orthorhombic GeO₈SiSr₄ (F222, no. 22), sheared by +0.75% between the [100] and [001] axes by HSE06 -> theoretical smallest direct gap 5.483 eV, energy relative to the unstrained cell 0.087 meV/atom, shear stress 0.237 GPa
NbNi2 (Immm) by PBEsol -> density of states within about 0.2 eV of the Fermi level 0.731 states/eV per atom, mean Fermi velocity 3.911 10⁵ m/s, shear modulus (Hill average) 68.21 GPa, Young's modulus (Hill average) 185.4 GPa, Poisson's ratio (Hill average) 0.359, longitudinal speed of sound in a polycrystal 5.801 km/s
monoclinic AuGaSSe (C2, no. 5) by HSE06 (remark: doubtful: it includes the strain energy of another functional's geometry) -> energy of mixing from AuGaSe2 and AuGaS2 in the I-42m structure -1.395 meV/atom
Ca2MgTe3 (Cc) by r2SCAN -> lowest optical phonon at the zone centre (negative if imaginary) 28.37 cm⁻¹, mean electronic relative permittivity 4.261, long-wavelength refractive index (mean over directions) 2.064